* BaTaNbO6 (space group Cm), -0.75% uniaxial strain along [001]: TASK computed energy gap 4.5 eV
* AlWSrBaO6 (space group F-43m, no. 216): LDA heat of formation -3.3 eV/atom
* ScPt2Zn (space group I4/mmm), -1.5% uniaxial strain along [100]: HISS electronic DOS in a window of about ±0.2 eV centered on the Fermi energy 0.224 states/eV per atom, average v_F 9.560 10⁵ m/s, strain energy 1.624 meV atom⁻¹, uniaxial stress σ (positive in tension) -2.155 GPa
* BSe (space group R-3m), -1% biaxial strain in the (0001) plane: LDA strain energy 3.092 meV atom⁻¹, average in-plane stress (tensile positive) -3.085 GPa
* HfTiAl2 (space group P4/mmm): PET-MAD-S 1.6 (machine-learned potential) Voigt–Reuss–Hill shear modulus 61.88 GPa, E_VRH 157.4 GPa, elastic stiffness coefficient c11 163.7 GPa, elastic stiffness coefficient c12 86.62 GPa, elastic stiffness coefficient c13 92.88 GPa, elastic stiffness coefficient c33 163.0 GPa
* Cu3Ir (space group Pmmm, no. 47): WC computed energy gap 0.0 eV
* InY3O (space group Pm-3m, no. 221): GGA-PBEsol density ρ 6.279 g/cc, average nearest-neighbour interatomic distance 2.555 Å, lattice parameter a 4.720 Å, mean Y-site bond distance (CN = 2) 2.360 Å
* Rh6TaW (space group P-6m2, no. 187): r²SCAN ρ(300 K) 15 μΩ-cm
* CdPtAgAu5 (space group Immm): r²SCAN density ρ 16.74 g/cc, average nearest-neighbour interatomic distance 2.895 Å, lattice parameter a 5.856 Å, b-axis lattice constant 5.866 Å, length of lattice vector c 8.086 Å, mean separation ⟨d⟩ between platinum and its 12 closest neighbors 2.907 Å
* HgAgCuGeSe3Te (space group P1, no. 1): optPBE-vdW electronic DOS in a window of about ±0.4 eV centered on the Fermi energy 0.213 states/eV per atom
* ZnNiRuHf (space group Pmmm, no. 47): r²SCAN electronic DOS in a window of about ±0.2 eV centered on the Fermi energy 0.207 states/eV per atom, average v_F 4.392 10⁵ m/s, direction-averaged Drude plasma frequency 3.081 eV, bulk resistivity × MFP, directional mean 29.09 10⁻¹⁶ Ω m²
* Bi2PbZn (space group I-42d, no. 122), with the lattice vectors of ZnSnBi2: r²SCAN average nearest-neighbour interatomic distance 2.759 Å, mean Pb-site bond distance (CN = 4) 2.978 Å
* ditantalum pentoxide (Ta2O5) (space group C2/m, no. 12), +2% biaxial strain parallel to (100): r²SCAN lowest Γ-point phonon frequency excluding acoustic modes (imaginary reported as negative) 108.5 cm-1, average electronic part of the relative permittivity 3.498, orientationally averaged refractive index in the long-wavelength limit 1.870 [experiment: unstrained Ta2O5 (phase not stated): electronic permittivity = 4.84 (from refractive index squared), refractive index = 2.24 (single crystal, at 514.5 nm)]
* Nb3TeSe8 (space group C2/m, no. 12): rVV10 electronic DOS in a window of about ±0.4 eV centered on the Fermi energy 0.581 states/eV per atom, Voigt–Reuss–Hill shear modulus 21.01 GPa, E_VRH 53.81 GPa, highest phonon frequency at q = 0 for the cell used in the calculation 265.1 cm-1, ν_H 0.281, longitudinal wave velocity of the polycrystalline aggregate 3.412 km/s
* Ta2Nb3VC3 (space group P3m1): PET-OMAD-S (machine-learned potential) lowest Γ-point phonon frequency excluding acoustic modes (imaginary reported as negative) 40.10 cm-1
* CuAuCa4 (space group I422, no. 97), +2% biaxial strain parallel to (001): r²SCAN lattice parameter a 7.375 Å, length of lattice vector c 6.561 Å, density ρ 3.916 g/cc, average nearest-neighbour interatomic distance 3.166 Å, min. Cu–1NN distance 3.166 Å, d_max from Cu to its first coordination shell 3.281 Å
* TiRh2Al3 (space group Pm): r2SCAN+SOC volume 15 Å^3/atom
* SnScY (space group P4/nmm, no. 129): r²SCAN bulk resistivity × MFP, c direction 33.59 10⁻¹⁶ Ω m²
* Sn3As2SeS5 (space group P1, no. 1): GGA-PBEsol lowest Γ-point phonon frequency excluding acoustic modes (imaginary reported as negative) 37.02 cm-1
* Ba2Au3Ge (space group Pmm2): GGA-PBEsol heat of formation -0.6 eV/atom
* PbY (space group Cmcm, no. 63): optB88-vdW+SOC electronic DOS in a window of about ±0.2 eV centered on the Fermi energy 0.619 states/eV per atom
* B7NAs6 (space group I-4m2, no. 119): r²SCAN density ρ 5.119 g/cc, average nearest-neighbour interatomic distance 1.999 Å, lattice parameter a 3.288 Å, length of lattice vector c 32.36 Å, mean As-site bond distance (CN = 4) 2.040 Å
* LiHfIrSi (space group F-43m): GGA-PBEsol effective mass of electrons 0.49 m_e
* AlCoRhZr (space group F-43m, no. 216): r²SCAN (remark: not the ground state) computed energy gap 0.0 eV
* Ti3TaC4 (space group Cmmm, no. 65): HSE electronic DOS in a window of about ±0.2 eV centered on the Fermi energy 0.159 states/eV per atom
* WSc6O12 (space group R-3, no. 148): r²SCAN lowest Γ-point phonon frequency excluding acoustic modes (imaginary reported as negative) 135.1 cm-1
* Zn2RbBO3Br2 (space group R32, no. 155): SevenNet-l3i5 (machine-learned potential) elastic stiffness coefficient c44 5.56 GPa, ν_H 0.318, longitudinal wave velocity of the polycrystalline aggregate 3.567 km/s, transverse acoustic velocity v_T in polycrystalline form 1.842 km/s, elastic-constant Debye temperature T_D 211.1 K
* columbium (Nb): r²SCAN electronic DOS in a window of about ±0.2 eV centered on the Fermi energy 1.472 states/eV per atom, average v_F 5.794 10⁵ m/s
* InHgCsI6 (space group P312, no. 149): PET-MAD-S 1.6 (machine-learned potential) volume 49 Å^3/atom
* scheelite strontium tungsten oxide: r²SCAN computed energy gap 4.8 eV
* AlGaSi2O6 (space group P31m): LDA (remark: doubtful: it includes the strain energy of another functional's geometry) heat of formation -2.9 eV/atom
* TiGeSi2O8 (space group Immm, no. 71): rigid-ion Morse (force field) Voigt–Reuss–Hill shear modulus 132.5 GPa, E_VRH 343.4 GPa, highest phonon frequency at q = 0 for the cell used in the calculation 987.6 cm-1, ν_H 0.296, longitudinal wave velocity of the polycrystalline aggregate 9.942 km/s, transverse acoustic velocity v_T in polycrystalline form 5.353 km/s